DFT results

1. T2-Ta5B2Si (space group I4/mcm, No. 140), Va(Ta)^× defect (9-fold site), pure-element reservoirs, 32-atom supercell: r²SCAN formation energy 4.8 eV
2. HfPtPd2Te8 (space group P3m1, No. 156): r²SCAN-L density of states within about 0.4 eV of the Fermi level 0.405 states/eV per atom
3. Ba2GaAsP (space group Pmmn, No. 59): HSE12s density of states within about 0.4 eV of the Fermi level 0.278 states/eV per atom
4. SrGeF6 (space group R-3m), (11-20) surface, 3.6 Å film: optB88-vdW ionization energy 9.0 eV
5. Ta3Al2(100) surface (space group P4/mbm, No. 127), film thickness 17.3 Å: GGA-PBEsol density of states within about 0.2 eV of the Fermi level 0.539 states/eV per atom
6. ScBiTe3 (space group R3m, No. 160): PET-OMAD-S+D3(BJ) (machine-learned potential) lowest optical phonon at the zone centre (negative if imaginary) 47.81 cm⁻¹
7. IrBi3O7 (space group Cmcm, No. 63), S(Bi) defect (4-fold site), 1 in every 12 substituted: HSE (remark: doubtful: the cell's symmetry or starting geometry may have kept it from a lower structure) density of states within about 0.4 eV of the Fermi level 0.273 states/eV per atom
8. Ta2Mn (space group I4/mmm, No. 139), Va(Mn)^× defect, 27-atom cell, Ta-rich growth conditions: GGA-PBEsol formation energy 1.8 eV